DFT results

rhombohedral Cr2GeN (No. 166) by r2SCAN meta-GGA => mean Bader basin volume (Cr) 9.6 Å³, mean Bader basin volume (Ge) 18.4 Å³, mean Bader basin volume (N) 10.1 Å³
orthorhombic Y3Ga2Sn2 (No. 71) by r2SCAN meta-GGA => mean Bader basin volume (Y) 18.1 Å³, mean Bader basin volume (Ga) 24.4 Å³, mean Bader basin volume (Sn) 35.2 Å³
Ho3Co2Ge4 (C2/m) by r2SCAN meta-GGA => mean Bader basin volume (Ho) 16.3 Å³, mean Bader basin volume (Co) 14.5 Å³, mean Bader basin volume (Ge) 22.0 Å³
rhombohedral InSn2Bi (No. 160) by r²SCAN+rVV10 => mean Bader basin volume (In) 27.4 Å³, mean Bader basin volume (Sn) 30.4 Å³, mean Bader basin volume (Bi) 33.2 Å³